Computed values

ωB97M-V//ωB97X-D3(BJ) predicts that the gas-phase dissociation AsCl2(NEt2)⁻ → AsCl2 + NEt2⁻ (remark: not checked against measurements) has a dissociation energy at 0 K of 3.21 eV. r2SCAN ΔSCF on r2SCAN+rVV10 geometries gives an O atom (bonded to C and Al; accepting 2 H bonds from O) of intact adsorbed AlMe2(OiPr) on hydroxylated α-cristobalite SiO₂(101) (single silanols, 4.9 OH/nm²) (surface coverage 0.61 nm⁻²) (remark: its lab check passed, but had no case like this) an O 1s core-level binding energy (CLBE, from the surface's pre-adsorption vacuum level, aligned to one measured peak) of 536.86 eV, a XPS chemical shift of O 1s from the substrate component of -1.12 eV, an O 1s CLS in the initial-state approximation, relative to the substrate peak of -0.71 eV and a final-state term of ΔEB(O 1s) relative to the substrate peak of -0.41 eV. r2SCAN+rVV10 gives HfCl4 adsorbed on a full inhibitor layer of butanethiol (bound by BuSH → C4H9S* + H*; 2.5 per nm²), less one molecule per cell, on bare TiC(100) (1.21 nm² cell) (remark: not checked against measurements) an adsorption energy for molecular (undissociated) adsorption, negative if favourable of -2.95 eV. ωB97M-V//ωB97X-D3(BJ) gives the gas-phase fragmentation of the rearranged RhI₂⁺ cation to RhI⁺ and atomic iodine (remark: not checked against measurements; includes a large, rough spin-orbit shift; a ground state's spin is unsure) a dissociation energy at 0 K of 1.44 eV. PW6B95-D3(BJ)//ωB97X-D3(BJ) predicts that the gas-phase oxidative addition of HCl to Ru(CH₂CHCHCH₂)(CO)₂ to form RuH(CH₂CHCHCH₂)Cl(CO)₂ (remark: the same calculation in ωB97M-V missed its lab check on transition metals' reaction enthalpies; a species has a lower, rearranged form; the path may end in a higher isomer of the product) has a ΔH_rxn at 298 K of -92.3 kJ mol⁻¹. transition-state theory with Eckart tunneling on CCSD(T)//ωB97X-D3(BJ) predicts that the gas-phase reaction HF + cyclo[NHSiH2NHSiH2] → NH2SiH2NHSiH2F (second reactant: a molecular model of a silazane ring of two Si; surface modeled: silicon nitride) (remark: not checked against measurements; a structure keeps a stray imaginary mode) has a log₁₀[k∞(100 °C)/(cm³ molec⁻¹ s⁻¹)] of -19.3, a log₁₀[k∞(200 °C)/(cm³ molec⁻¹ s⁻¹)] of -18.0, a log₁₀[k∞(300 °C)/(cm³ molec⁻¹ s⁻¹)] of -17.1 and a log₁₀[k∞(400 °C)/(cm³ molec⁻¹ s⁻¹)] of -16.5. one-shot HSE06 on r2SCAN+rVV10 orbitals and geometries gives an isolated slab with 5 metal-atom layers built from bulk P42/nmc ZrO₂ in the (101) orientation (Miller indices referred to a 3.6 × 3.6 × 5.2 Å cell, 3 HCl adsorbed per 45 Å² surface cell on each side) (remark: not checked against measurements; sensitive to the arrangement of H) a Δ(E_vac − E_VBM) relative to the bare film (bulk VBM, mean of the two faces) of 0.88 eV. PBE0-D3(BJ)//ωB97X-D3(BJ) gives the precursor complex in the gas-phase ligand metathesis of MoF₆ with AlCl₃ giving MoClF₅ and AlCl₂F (spin multiplicity 1) (remark: not checked against measurements) a H − H(separated reactants) at 298 K of -39.8 kJ mol⁻¹. r2SCAN ΔSCF predicts that an In atom (with a share of the trapped electrons; neighbours O at 2.14, 2.25, 2.26, 2.29 and 2.46 Å; nearest metal Zn at 2.69 Å; 1.94 Å from the defect) at an O vacancy (charge 0; the missing O was bonded to 1 In and 3 Zn; nearest metals Zn at 1.6 Å, Zn at 1.8 Å, In at 1.9 Å, Zn at 2.5 Å and Ga at 3.3 Å) in amorphous InGaZnO4 (remark: not checked against measurements; a learned potential made the glass) has a XPS chemical shift ΔEb of the In 3d level relative to its mean in the defect-free film of -0.37 eV. hybrid DFT (HSE06) predicts that a W interstitial defect in zinc-blende boron nitride (remark: a lower state may be missing; not converged with the cell's size; spin-orbit coupling matters here, and is left out; less sure for a partly filled d or f shell; the host's gap may be too narrow; this method missed its lab check) has a (3+/2+) CTL above the VBM of 1.48 eV, a (3+/2+) CTL below the CBM of 4.31 eV, a (2+/+) CTL above the VBM of 1.89 eV, a (2+/+) CTL below the CBM of 3.90 eV, a (+/0) CTL above the VBM of 2.42 eV and a (+/0) CTL below the CBM of 3.37 eV. HISS predicts that a stack of Al-doped HfO2/SiO2 on Si(001) (interface 1, the upper (001) face of Si against SiO2) (remark: one small model of the interface; the same calculation in HSE06 missed its lab check) has a valence band discontinuity, Ev(Si) − Ev(amorphous SiO₂) of 4.11 eV and a ΔEC = EC(a-SiO₂) − EC(Si) of 3.02 eV. transition-state theory on r2SCAN+rVV10 gives a single Cu adatom on Mo(1 ML, pseudomorphic)/Ta(110) (remark: not checked against measurements; the added element's arrangement is assumed) a jump rate per path along the easiest diffusion direction at 25 °C of 2e+07 s⁻¹, a jump rate per path along the easiest diffusion direction at 100 °C of 1.9e+08 s⁻¹, a jump rate per path along the easiest diffusion direction at 250 °C of 2.5e+09 s⁻¹ and a jump rate per path along the easiest diffusion direction at 400 °C of 1.1e+10 s⁻¹. optB88-vdW//r2SCAN+rVV10 predicts that the reaction MoOF4 → MoOF3* + F* at a full inhibitor layer of (dimethylamino)trimethylsilane (bound by SiMe3(NMe2) + H* → SiC3H9* + C2H7N; 2.7 per nm²) on a-Al₂O₃ with an OH site density of 7.2 sites/nm² (1.11 nm² of surface per supercell) (remark: not checked against measurements; from a constrained structure, not a true saddle; one patch of a glass that a learned potential made; the slab has a lower form) has a transition-state energy relative to the separated reactants of 0.34 eV, a ΔE‡ (from the adsorbed state) of 1.07 eV and a TS energy on the inhibited surface relative to that on the uninhibited surface, each at its best site of 0.87 eV. HSE06 on r2SCAN geometries gives a Ga atom (bonded to 4 O; 3.69 Å from the defect) (the higher in coupling of 2 such) at an O vacancy holding two H (charge +2; as one H on metal and a hydroxyl; the missing O was bonded to 4 Ga; nearest metals Ga at 1.8 Å, Ga at 2.1 Å, Ga at 2.2 Å, Ga at 2.4 Å and Ga at 3.3 Å) in amorphous form of Ga₂O₃ (remark: such values missed their lab check; a learned potential made the glass) a ⁷¹Ga C_Q of -13.2 MHz. DFT (r2SCAN) predicts that gallium(III) nitride (#186) (hexagonal wurtzite, tensile loading parallel to [0001], cell otherwise free to deform) has an initial modulus of elasticity of 360 GPa. r2SCAN+rVV10 gives a freestanding anatase (I41/amd) TiO₂ (100) slab with 9 cation layers (without adsorbed species) (remark: not checked against measurements) a surface stress component parallel to the 3.77 Å lattice vector (positive = tensile) of 2.68 N/m, a surface stress f⊥ (perpendicular to the 3.77 Å cell edge, positive for tension) of 1.33 N/m and a magnitude of the surface stress fxy (x along the 3.77 Å cell edge) of 0.00 N/m.